At the PET-MAD-S 1.6 (machine-learned potential) level, monoclinic intermetallic Cd2Ir2AlSn3 (Cm, monoclinic) shows a formation energy of -0.23 eV per atom. At the DFT (PBEsol) level, orthorhombic intermetallic Fe5Pt4Ni7 (Pmmm, orthorhombic) shows a formation energy of -0.15 eV per atom. According to r2SCAN+rVV10, fluorite-type AuGa2 (remark: doubtful: it includes the strain energy of another functional's geometry) has a formation energy of -0.22 eV per atom. According to DFT (r2SCAN), hexagonal BaNi2Ge (barium nickel germanide) (P63/mmc, hexagonal) has a formation energy of -0.37 eV per atom. According to DFT (r2SCAN), MnPtRhPd6 (Cm) (remark: not the ground state) has a formation energy of -0.16 eV per atom. According to DFT (PBEsol), tetragonal intermetallic Mg2Sc2RhAg3 (I4/mmm, tetragonal) has a formation energy of -0.40 eV per atom. At the DFT (r2SCAN) level, tetragonal Y2Pt2Pd4B (yttrium platinum palladium boride) (I4/mmm, tetragonal) shows a formation energy of -0.97 eV per atom. According to vdW-DF2, trigonal SrRu2O6 (strontium ruthenium oxide) (P-31m, trigonal) (remark: doubtful: it includes the strain energy of another functional's geometry) has a formation energy of -1.77 eV per atom. According to DFT (r2SCAN), V2Mn3CoSi2 (R3m) has a formation energy of -0.44 eV per atom. According to PET-OMat-S (machine-learned potential), trigonal Ta2NbWC2 (tantalum niobium tungsten carbide) (P3m1, trigonal) has a formation energy of -0.46 eV per atom. At the r2SCAN+rVV10 level, monoclinic Ni3PdGe4 (nickel palladium germanide) (Cc, monoclinic) (remark: doubtful: it includes the strain energy of another functional's geometry) shows a formation energy of -0.30 eV per atom. At the AM05 level, Ta2Re3W2 (Cm) (remark: doubtful: it includes the strain energy of another functional's geometry) shows a formation energy of -0.10 eV per atom. At the vdW-DF3-opt2 level, tetragonal intermetallic Zr8Cu (I4/mmm, tetragonal) (remark: doubtful: it includes the strain energy of another functional's geometry) shows a formation energy of 0.04 eV per atom. According to DFT (PBEsol), tetragonal intermetallic MgPd2Zn (P4/mmm, tetragonal) has a formation energy of -0.64 eV per atom. According to DFT (PBEsol), rhombohedral intermetallic SrAgIn2 (R-3m, rhombohedral) has a formation energy of -0.31 eV per atom. At the r2SCAN+rVV10 level, tetragonal SrCo2N2 (strontium cobalt nitride) (I4/mcm, tetragonal) shows a formation energy of -0.38 eV per atom. According to MACE-MPA-0 (machine-learned potential), orthorhombic Co4GeLa2N2Si (Amm2, orthorhombic) has a formation energy of -0.74 eV per atom. According to rev-vdW-DF2, cubic intermetallic TiMnRuAl (F-43m, cubic) (remark: doubtful: it includes the strain energy of another functional's geometry) has a formation energy of -0.51 eV per atom. At the DFT (LDA) level, Sb3Te2Se2 (C2/m) shows a formation energy of -0.11 eV per atom. At the AM05 level, ZrNb5Ir2 (P-4m2) (remark: doubtful: it includes the strain energy of another functional's geometry) shows a formation energy of -0.42 eV per atom. At the MACE-MPA-0 (machine-learned potential) level, monoclinic HfSe2Te4Ti2 (C2/c, monoclinic) (remark: doubtful: it includes the strain energy of another functional's geometry) shows a formation energy of -0.91 eV per atom. According to hybrid DFT (HSE06), Rb2TeSeS4 (P1) has a formation energy of -0.53 eV per atom. According to DFT (PBEsol), CsAgTeCl6 (P312) has a formation energy of -0.96 eV per atom. At the N12 level, scheelite O4TmV (remark: doubtful: it includes the strain energy of another functional's geometry) shows a formation energy of -2.65 eV per atom. At the DFT (PBEsol) level, monoclinic Ag2In2SeTe3 (Pc, monoclinic) shows a formation energy of -0.25 eV per atom. According to r2SCAN+D3(BJ), rhombohedral CCdN2 (R-3m, rhombohedral) has a formation energy of -0.06 eV per atom. According to WC, tetragonal KAuGa2Te4 (potassium gold gallium telluride) (I-4, tetragonal) (remark: doubtful: it includes the strain energy of another functional's geometry) has a formation energy of -0.30 eV per atom. At the DFT (PBEsol) level, orthorhombic AlAsGaN (P2221, orthorhombic) shows a formation energy of -0.36 eV per atom. According to hybrid DFT (HSE06), monoclinic HfTi2CrC4 (hafnium titanium chromium carbide) (C2/m, monoclinic) (remark: doubtful: it includes the strain energy of another functional's geometry) has a formation energy of -0.61 eV per atom. According to DFT (LDA), tetragonal Li4SSe (P4/mmm, tetragonal) (remark: doubtful: it includes the strain energy of another functional's geometry) has a formation energy of -1.37 eV per atom. At the DFT (PBEsol) level, Rb3KZnP2 (R3m) shows a formation energy of -0.35 eV per atom. At the rVV10 level, orthorhombic GaAlSe3 (gallium aluminum selenide) (Cmc21, orthorhombic) shows a formation energy of -0.67 eV per atom.